Computed values

compound	symmetry	system	functional	remark	spin-spin contribution to the zero-field splitting D [MHz]	unsigned ZFS E value (electron spin dipolar term only) [MHz]
4H-SiC	P6₃mc	defect pair of a substitutional magnesium impurity at the silicon site and a substitutional titanium impurity at the silicon site, 4H polytype, charge 0, spin 1, on the quasi-cubic site of Si and the quasi-cubic site of Si, about C1 symmetry	DD-PBE0 on HSE06 geometries	such values missed their lab check; the ground state is unsure; not corrected for spin contamination	1297	323
cubic diamond (C)	-	defect pair of substitutional aluminum and substitutional magnesium, charge +1, spin 1, about C3v symmetry	r2SCAN on HSE06 geometries	such values missed their lab check; not corrected for spin contamination	2255	0.00
alpha-Al₂O₃	R3̄c	defect pair of a substitutional carbon impurity at the oxygen site and a substitutional fluorine impurity at the oxygen site, charge +1, spin 1, about C1 symmetry	hybrid DFT (HSE06)	such values missed their lab check; the ground state is unsure; not corrected for spin contamination; values under 150 MHz may be the supercell's	20825	126